[r²SCAN] SrGeO3 in Pm-3m: optical dielectric constant calculated with r2SCAN = 4.30
[r²SCAN] Mg₂V₂O₇ in P1̄: optical dielectric constant calculated with r2SCAN = 3.76
[r²SCAN] CdZn₄Te₄S in Imm2: optical dielectric constant calculated with r2SCAN = 7.39
[r²SCAN] Mg₂Ti₃O₈ in P6₃mc: optical dielectric constant calculated with r2SCAN = 4.59
[r²SCAN] rutile-type ZrO₂: optical dielectric constant calculated with r2SCAN = 4.67 [experiment: ZrO2 (phase not stated): electronic permittivity 4.84]
[r²SCAN] BaBPO5 in P3221: optical dielectric constant calculated with r2SCAN = 2.76
[r²SCAN] N-Nb₂O₅: optical dielectric constant calculated with r2SCAN = 4.88
[r²SCAN] Ag₃SBr in Cmcm: optical dielectric constant calculated with r2SCAN = 6.48
[r²SCAN] La₂Ti₃O₉ in I4/mcm: optical dielectric constant calculated with r2SCAN = 5.58
[r²SCAN] Cd₃I₅ in C2/m: optical dielectric constant calculated with r2SCAN = 4.79
[r²SCAN] Li₇TaO₆ in R3: optical dielectric constant calculated with r2SCAN = 3.23
[r²SCAN] PtGaSe in P2₁/c: optical dielectric constant calculated with r2SCAN = 20.96
[r²SCAN] Cu₃Cd₂Al₃Te₆Se₂ in P2: optical dielectric constant calculated with r2SCAN = 8.11
[r²SCAN] B6O3N4 in P63/m: optical dielectric constant calculated with r2SCAN = 3.19
[r²SCAN] ScGa3N4 in Cm: optical dielectric constant calculated with r2SCAN = 5.77
[r²SCAN] Na₂HgGeO₄ in Pmn2₁: optical dielectric constant calculated with r2SCAN = 3.51
[r²SCAN] Mg₂₄Zn₇RuO₃₂ in Pm3̄m: optical dielectric constant calculated with r2SCAN = 3.57
[r²SCAN] MgZnSi2P4 in I-4: optical dielectric constant calculated with r2SCAN = 8.63
[r²SCAN] YIn₂SbO₇ in Cmcm: optical dielectric constant calculated with r2SCAN = 4.16
[r²SCAN] Ba₇Sr₆Hg(O₂)₁₄ in P1̄: optical dielectric constant calculated with r2SCAN = 3.38
[r²SCAN] Tl₃CdBr₂Cl₃ in C2/m: optical dielectric constant calculated with r2SCAN = 4.54
[r²SCAN] Cs₃RbPtTe in Pmc2₁: optical dielectric constant calculated with r2SCAN = 4.56
[r²SCAN] Ti₂Ru₄SnGe in P4/mmm: optical dielectric constant calculated with r2SCAN = 31.29
[r²SCAN] Bi₃O₃(AsO₄) in R3m: optical dielectric constant calculated with r2SCAN = 4.96